| Formula | Space group | Case | Functional | Remark | Result |
|---|---|---|---|---|---|
| amorphous Si2N2O with 1.7 NH2, 3.4 OH and 3.4 NH per nm² | - | reaction O-H* + Si2H6 → O-SiH3* + SiH4, 1.18 nm² cell | r²SCAN+rVV10 | one patch of a glass that a learned potential made; the slab has a lower form | transition-state Bader charge of the reacting O atom -1.57 e; transition-state Bader charge of the reacting H atom 0.53 e |
| Ge(100)-(2×1), with one OH and one H on each dimer, and every OH on the same side of the row | - | band of the torsion of CH3 bonded to N (mixed with the skeletal bend at Hf bonded to three N and O; 2 modes per cell) at the reacting site after the step O-H* + Hf(NMe2)4 → O-Hf(NMe2)3* + HNMe2, 1.3 nm² cell | r²SCAN+rVV10 | not checked against measurements; this method's intensities are noisy on Si and Ge, and weak ones by twofold or more; the product may have lower forms | out-of-plane IR intensity per cell 2.5 km/mol |
| SiOCH model surface of methylated a-SiO2 (2.8 Si-CH3/nm², 1.4 OH/nm²) | - | reaction O-H* + Hf(NMe2)4 → O-Hf(NMe2)3* + HNMe2 (Hf(NMe2)4 = tetrakis(dimethylamido)hafnium) at a full inhibitor layer of (dimethylamino)trimethylsilane (bound by SiMe3(NMe2) + H* → SiC3H9* + C2H7N; 0.7 per nm²), 1.45 nm² supercell | ωB97M-V//r²SCAN+rVV10 | not checked against measurements; one patch of a glass that a learned potential made; the slab may have a lower form | final-state energy with products adsorbed, relative to reactants at infinite separation -1.73 eV; energy of the separated products relative to the separated reactants -1.04 eV |
| the gas-phase reaction ZrF4(OMe2) → ZrF4 + Me2O | - | - | CCSD(T)//PBE0-D3(BJ) | not checked against measurements | bond dissociation enthalpy at 298 K 88.3 kJ mol⁻¹ |
| amorphous InGaZnO4 of low density (4.75 g/cm³) | - | In atom (bonded to 5 O; to 6 O without the defect; 2.50 Å from the defect) at an O vacancy (charge 0; the missing O was bonded to 2 In and 1 Zn; nearest metals In at 1.8 Å, Zn at 2.2 Å, In at 2.5 Å, Ga at 3.3 Å and In at 3.6 Å) | LAK on r²SCAN geometries | such values missed their lab check, which had only other elements; a learned potential made the glass; includes a lasting rearrangement of the glass | ¹¹⁵In nuclear quadrupole coupling constant (C_Q) 232 MHz |
| SiHN(CH3)2* → N(CH3)2* + SiH* on Si-terminated RhSi(011) (MnP type, lattice parameters b < a < c) | - | - | optB88-vdW//rev-vdW-DF2 | the same calculation in rev-vdW-DF2 missed its lab check | activation barrier relative to the adsorbed reactant 0.57 eV |
| LuSn2 | Cmcm | structure optimized with r2SCAN, axes chosen so that b > a > c | LAK + Boltzmann transport with a constant mean free path | the same calculation in r2SCAN missed its lab check; the mean Hall coefficient's sign depends on the scattering that is assumed | ordinary R_H at 295 K (H ∥ a, low-field limit, negative if electron-like) 0.681 ×10⁻¹⁰ m³/C; ordinary Hall coefficient R_0 at 295 K in a weak field parallel to b (negative for electron-like carriers) -0.108 ×10⁻¹⁰ m³/C; low-field ordinary Hall coefficient R_H at 295 K for B ∥ c 0.223 ×10⁻¹⁰ m³/C; orientation-averaged normal Hall coefficient at 295 K (low field, negative for n-type conduction) 0.265 ×10⁻¹⁰ m³/C |
| cubic Y2O3 | Ia-3 | zinc in an interstitial position | r2SCAN | the guest may have taken a host atom's site | Q_Bader(Zn), q = -2 -0.85 e |
| an S vacancy near the interface of amorphous Al2O3 on monolayer MoS2 | - | 1.5 Å into the monolayer MoS2 from interface 2, at a site bonded to 3 Mo | HSE06+D3(BJ) | one site in one model; shallow levels aren't counted; a nearby site is lower; a lower state of another sort isn't counted; a broken-symmetry spin state | stable charge state with the Fermi level at the VBM of monolayer MoS2 1 e; energetically most favourable defect charge with the Fermi level at the CB edge of a single MoS2 layer -2 e |
| isolated system of one neutral sodium atom and one neutral iodine atom | - | lowest state found, impact parameter b = 0, vs. E_cm | scalar-relativistic MP2 | not checked against measurements | r_min at 1000 eV 0.521 angstrom; r_min at 3000 eV 0.3481 angstrom |
| SiHCH3* → CH3* + SiH* on Ni(111) | - | - | RPBE//rev-vdW-DF2 | not checked against measurements | reaction energy for separately adsorbed reactants and products 0.75 eV |
| Ir(111)-(2×2) with 0.25 ML of O in fcc sites | - | C atom (bonded to H and 2 C; one of 3 alike) of intact adsorbed pyridine, surface coverage 0.98 nm⁻² | RPBE ΔSCF on r²SCAN+rVV10 geometries | not checked against measurements; at best metastable, as a reacted form is lower | core-level C 1s binding-energy shift (relative to C bonded to H and 2 C in gaseous pyridine, 1.39 and 1.39 Å from its heavy neighbours, after adding the adsorbate-free surface's work function) -0.52 eV |
| α-GaN | - | complex formed by a gallium vacancy and fluorine in an interstitial position, charge -1, spin 1/2, about C1 symmetry, nucleus: F with 1 N at 1.44 Å, part of the defect, 2.51 Å from the atom with the most spin | HSE06 | - | spin-up minus spin-down electron count in the atom's Voronoi cell 0.022 electrons; site-projected net spin of s character (PAW sphere) 0.001 electrons; net p-electron spin within the atom's projector augmented-wave sphere 0.016 electrons |
| Zr(NMe2)4 adsorbed on hydroxylated anatase TiO2(001), with 4.7 terminal OH per nm² | - | coverage 0.78 per nm², reacted: ZrC8H26N4 (with H2 from the surface, on O) | r²SCAN+rVV10 | not checked against measurements; the real surface's reconstruction is left out; other products may be lower | reactive chemisorption energy, gas-phase reference (negative = exothermic) -3.77 eV |
| TiN | Fm-3m | [011]-oriented step edge on the (100) face, 1 ML step without reconstruction, from vicinal (9 -1 1) (w_terrace = 13.4 Å), 2nd most stable step-edge termination at mid-range μ in PBEsol, CN_min = 3 (Ti), ΔN_N = −0.5 per period referenced to bulk and terraces | LDA on rescaled PBEsol geometries | such dipoles came out smaller than the few measured ones | step dipole per period along the edge (positive values lower the work function) -0.139 D |
| gas-phase ion-pair formation e⁻ + OsCp2 → OsCp⁺ + Cp⁻ + e⁻ | - | - | B2GP-PLYP-D3(BJ)//ωB97X-D3(BJ) | not checked against measurements | thermochemical threshold E_th(0 K) 11.20 eV |
| (2×2)-O/Ru(0001) (0.25 ML, hcp hollow) | - | surface Ru atom (bonded to 9 Ru, and to O of the adsorbate; 1.1 Å below the adsorbate-free surface's top heavy atom; one of 2 alike) beside adsorbed atomic O, surface coverage 0.99 nm⁻² | r²SCAN on r²SCAN+rVV10 geometries | a bond of the surface opens | ground-state Bader charge of Ru 0.24 e; net Bader charge of the core-ionized ruthenium atom, core-hole charge included -0.07 e; range of initial-state Ru 3d5/2 core-level shifts among like atoms (max − min) 0.06 eV |
| gas-phase dissociation ZnCl2(C2H4)⁺ (in loosely held pieces) → ZnCl(C2H4)⁺ + Cl | - | - | ωB97M-V//ωB97X-D3(BJ) | not checked against measurements; DFT may falsely share the charge between the ion's pieces | reaction energy for dissociation at 0 K 1.19 eV |
| the gas-phase dissociative ionization e⁻ + ZrF2Cl → ZrFCl + F⁺ + 2 e⁻ | - | - | PBE0-D3(BJ)//ωB97X-D3(BJ) | not checked against measurements | thermochemical threshold E_th(0 K) 24.17 eV |
| Rh(CH2CHCH2)2 adsorbed on Rh(211) | - | - | rev-vdW-DF2 | - | shortest bond between an Rh atom of the adsorbate and an Rh atom of the surface 2.64 angstrom; closest C(ads)–Rh(surf) contact 2.11 angstrom; closest H(ads)–Rh(surf) contact 1.98 angstrom; longest Rh-C bond length in the adsorbate 2.24 angstrom; length of the longest C-C bond within the adsorbed species 1.48 angstrom; intra-adsorbate C–H bond length 1.14 angstrom |
| a 4-atom In cluster on bare θ-TaN(0001), ending in Ta | - | unreacted with the surface | RPBE | the same calculation in r2SCAN+rVV10 missed its lab check; a larger cell may hold a lower, longer shape | energy of the heaped or upright form less the flat-lying form 1.10 eV |
| reaction H3PO4 + In(OH)2(NH2)(H2O) → NH3 + P(O)(OH)2(OIn(OH)2(H2O)) in water | - | undissociated species, c = 1 mol/L, pure H2O as implicit solvent only | DLPNO-CCSD(T)/CBS//B3LYP-D4 plus ωB97M-V/SMD solvation | checked against only a few measurements | G(products) − G(reactants) at 25 °C -8.4 kJ mol⁻¹ |
| CH3CHNCH3 adsorbed on Ni/Si-terminated NiSi(111) | - | - | RPBE//rev-vdW-DF2 | the same calculation in rev-vdW-DF2 missed its lab check | E_ad (negative = bound) -1.06 eV; E_form (ref. CH4(g), NH3(g), H2(g)) 2.74 eV |
| amorphous InGaZnO_x (In/Ga/Zn molar ratio 1/3/6) | - | H atom (neighbours Zn at 1.59 Å (which has 3 O), Zn at 1.73 Å (4 O), Ga at 2.13 Å (3 O); nearest O at 2.43 and 2.59 Å) at an O vacancy holding one H (charge 0; as H on metal; the missing O was bonded to 1 Ga and 2 Zn; nearest metals Ga at 1.7 Å, Zn at 1.8 Å, Zn at 2.2 Å, Zn at 2.6 Å and Ga at 3.2 Å) | LAK on r²SCAN geometries | a learned potential made the glass; this form is never the stable one in HSE06 | spin-up minus spin-down s-electron count in the atomic PAW sphere 0.051 electrons |